Computed values

At the r²SCAN level, IrPt3Sn8 [Pm-3m] shows a volume of 22.3 Å³/atom.
According to N12, Al₆BAs₇ [#160] has a volume of 21.1 Å³/atom.